Q: What does transition-state theory on HSE06-D3(BJ)//r²SCAN+rVV10 with a ωB97M-V cluster correction give for the reaction O-SiH3* + NH2 → O-SiH2* + NH3 (hydrogen abstraction by a radical; following O-H* + SiH3(NiPr2) → O-SiH3* + HNiPr2; the grafted Si is bonded to one O of the surface) on (101) face of α-cristobalite (SiO2) bearing 4.9 single silanols (≡Si–OH) per square nanometre (cell area 1.63 nm²) (remark: not checked against measurements; depends by tenths of an eV on whether the radical is hydrogen-bonded; depends on whether the radical takes a hydrogen bond)?
A: The log10 k for the surface reaction of the adsorbed reactant (k in s⁻¹, 300 °C) is 8.1 and the log10 k for the surface reaction of the adsorbed reactant (k in s⁻¹, 400 °C) is 8.6.